- alpha-quartz SiO<sub>2</sub>, gallium replacing silicon, total spin moment of 2 μB in the +1 charge state and 1 μB in the 0 charge state, with a metastable structure in the 0 charge state: HSE06 + one-dimensional multiphonon theory (remark: from an extrapolated curve; such values missed their lab check badly, and real capture can be far faster) direct non-radiative multiphonon capture cross-section for holes at 300 K, defect initially in charge state 0 3.1e-17 cm², direct non-radiative multiphonon capture cross-section for holes at 150 K, defect initially in charge state 0 5.5e-18 cm², direct non-radiative multiphonon capture cross-section for holes at 450 K, defect initially in charge state 0 8.5e-17 cm², hole trapping coefficient at 300 K via direct multiphonon emission, trap charge state 0 prior to capture 1.8e-10 cm³/s, E<sub>a</sub>(σ<sub>p</sub>) near 300 K, q = 0 before capture 0.07 eV
- the reaction SiH3CH3* → SiH2CH3* + H* on Si-terminated ZrSi2(021) (axes c < a < b): r2SCAN+rVV10//rev-vdW-DF2 (remark: not checked against measurements) Δ<sub>r</sub>E for separately adsorbed species -1.53 eV
- a-InGaZnO (In:Ga:Zn = 1:3:6), O atom (bonded to 1 Ga and 3 Zn; to 1 Ga and 4 Zn without the defect; 2.71 Å from the defect) at interstitial H (charge -1; as H on metal; nearest metals Zn at 1.6 Å, Zn at 1.7 Å, Ga at 2.3 Å, Zn at 2.9 Å and Zn at 3.0 Å): HSE06 on r2SCAN geometries (remark: such values missed their lab check; a learned potential made the glass; usually not the lowest form at this charge) oxygen-17 quadrupolar coupling C_Q -3.54 MHz
- MoSi<sub>2</sub>, (2 1 -1) face, C11b structure, unreconstructed, vicinal to (110), second lowest-energy edge termination in PBEsol at midway chemical potentials, whose least coordinated atom is Si with 5 neighbours, with 1 more Si atom per period than the crystal and its terraces would have: r2SCAN+rVV10 on rescaled PBEsol geometries (remark: not checked against measurements) work function Φ 5.1 eV
- the reaction RuO(Me-amd)* → Ru(Me-amd)* + O* on Ru(10-15), Me-amd: N,N'-dimethylacetamidinate: harmonic transition-state theory on rev-vdW-DF2 (remark: this method missed its lab check on barriers) log10 of the forward rate coefficient in s⁻¹ at 200 °C 6.7, log10 of the forward rate coefficient in s⁻¹ at 300 °C 7.8, log10 of the forward rate coefficient in s⁻¹ at 400 °C 8.6, log10 of the reverse rate constant in s⁻¹ at 300 °C, per site at unit coverages 4.9
- clean monoclinic HfO<sub>2</sub>(-111), ordered monolayer of the phosphonic acid C6H6F9O3P (R-PO(OH)2 → RPO3H* + H*, R = 1H,1H,2H,2H-perfluorohexyl, H* on a surface anion), areal density 3.44 nm⁻², 3-molecule supercell: BEEF-vdW on rev-vdW-DF2 geometries (remark: not checked against measurements) reaction energy per molecule relative to the uncoated surface and gas-phase molecules (negative = favorable) -3.11 eV
- reduced-density amorphous InGaZnO<sub>4</sub> (ρ = 5.53 g cm⁻³), O atom (of a hydroxyl; neighbours In at 2.08 Å (which has 4 O), In at 2.15 Å (5 O); H at 0.981 Å; 0.98 Å from the defect) at an O vacancy holding two H (charge +2; as one H on metal and a hydroxyl; the missing O was bonded to 4 In; nearest metals In at 2.3 Å, In at 2.3 Å, In at 2.3 Å, In at 2.6 Å and Ga at 3.6 Å): HSE06 ΔSCF on r2SCAN geometries (remark: a learned potential made the glass; without the cell's charged background, about 0.2 eV higher per unit of positive charge) O 1s BE shift vs. mean O BE of the defect-free film 1.11 eV
- SO<sub>2</sub>/β-Si<sub>3</sub>N<sub>4</sub>(0001) adsorption system with site densities of 6.0 per nm² for NH<sub>2</sub> and 6.0 per nm² for NH, molecular adsorption, coverage 0.67 nm⁻²: RPBE-D3//r2SCAN+rVV10 (remark: not checked against measurements) adsorbate binding energy E<sub>b</sub> (more negative = stronger binding) -0.66 eV
- O-terminated TiN(111) (1 ML of O on the sites of the next N layer, with H on one third of the O atoms), N atom (bonded to 2 H, and to Ti of the surface) of intact adsorbed NH2, adsorbed at an areal density of 1.08/nm²: r2SCAN ΔSCF on r2SCAN+rVV10 geometries (remark: its lab check passed, but had no case like this; an idealized termination; at best metastable, as a reacted form is lower; a bond of the surface opens; the hole is probably overscreened in this small cell) Fermi-referenced N 1s XPS binding energy calibrated to a single measured peak 398.92 eV, N 1s binding energy shift relative to the substrate peak 1.71 eV, relaxation contribution to the N 1s chemical shift with respect to the substrate peak 1.66 eV
- the gas-phase reaction AlH2(OiPr) → AlH2(OH) + propene: PBE0-D3(BJ) (remark: not checked against measurements) ΔH‡_298K for a single step 253.6 kJ mol⁻¹, one-step entropy change on activation at 298 K and 1 bar 11 J/(mol K)
- a-InGaZnO (In:Ga:Zn = 4:2:3), In atom (bonded to 4 O; to 5 O without the defect; 3.92 Å from the defect) at an O vacancy (charge +2; the missing O was bonded to 2 In, 1 Ga and 1 Zn; nearest metals Zn at 1.8 Å, Ga at 2.5 Å, In at 2.6 Å, In at 2.7 Å and Zn at 3.5 Å): r2SCAN meta-GGA (remark: not checked against measurements; a learned potential made the glass; the structure isn't a minimum in HSE06; without the cell's charged background, about 0.2 eV higher per unit of positive charge; with the core hole its sign may differ) In 1s binding energy shift in the initial-state approximation, relative to the In mean in the pristine film 0.40 eV, initial-state In 1s core-level shift (CLS) from the same atom's binding energy in the pristine structure 0.38 eV
- breakdown of Rh(C<sub>2</sub>H<sub>5</sub>)F already adsorbed on Al/Rh-terminated RhAl(110) into RhF* and C<sub>2</sub>H<sub>5</sub>*: optB88-vdW//rev-vdW-DF2 (remark: the same calculation in rev-vdW-DF2 missed its lab check; further bonds break past the saddle) energy barrier for the surface reaction from the adsorbed initial state 0.79 eV
- oxygen adatom on chlorine-precovered rhodium (111) (4.0 × 10¹⁴ Cl atoms/cm²), periodic surface cell of 1.01 square nanometres: optB88-vdW//rev-vdW-DF2 (remark: the same calculation in rev-vdW-DF2 missed its lab check on clean surfaces) formation energy referenced to gas-phase H<sub>2</sub>O and H<sub>2</sub> 0.49 eV, weakening of adsorption relative to the clean surface (positive if weaker) 0.33 eV
- the aqueous oxidation of the Si-Ge bond of SiH-Ge at a corner of a ten-atom cage cut from silicon and capped with H, as on a (111) face, with Si elsewhere (a cluster model of SiGe) by HO2⁻, 3 further explicit waters, etchant at 1 mol/L, multistep oxidation: ωB97M-V/C-PCM//B3LYP-D4 (remark: this method missed its lab check) Gibbs free energy of association of the separated reactants into the reactant complex at 25 °C 31.8 kJ mol⁻¹, ΔG<sub>TS1</sub> relative to the sum of the isolated reactants (Si–O bond making, T = 25 °C) 34.1 kJ mol⁻¹, G<sub>rel</sub> of the intermediate (adduct, 25 °C, separated reactants as reference) 1.3 kJ mol⁻¹, ΔG(TS2) vs. separated reactants (Ge–O forming, Si–Ge and O–O breaking, 25 °C) 51.9 kJ mol⁻¹, ΔG(separated reactants → product complex) at 25 °C -385.9 kJ mol⁻¹
- ion-pair production in the gas phase (e + IrOCl<sub>3</sub> → IrOCl<sub>2</sub>⁺ + Cl⁻ + e): r2SCAN-D4//ωB97X-D3(BJ) (remark: not checked against measurements) thermochemical threshold E<sub>th</sub>(0 K) 8.14 eV
- amorphous Ga-Zn-O with Ga:Zn = 1:1, O atom (neighbours Ga at 1.91 Å (which has 4 O), Zn at 1.96 Å (3 O), Zn at 2.07 Å (4 O), Zn at 2.14 Å (4 O); 3.06 Å from the defect) at an O vacancy holding one H (charge -1; as H on metal; the missing O was bonded to 1 Ga and 3 Zn; nearest metals Ga at 1.5 Å, Zn at 1.7 Å, Zn at 1.8 Å, Zn at 2.0 Å and Ga at 3.3 Å): r2SCAN meta-GGA (remark: not checked against measurements; a learned potential made the glass; metals trap two of the electrons, and in HSE06 such forms are almost never as stable as charge +1; without the cell's charged background, about 0.2 eV higher per unit of positive charge; with the core hole its sign may differ) O 1s binding energy shift in the initial-state approximation, relative to the O mean in the pristine film 0.56 eV, initial-state O 1s core-level shift (CLS) from the same atom's binding energy in the pristine structure 0.48 eV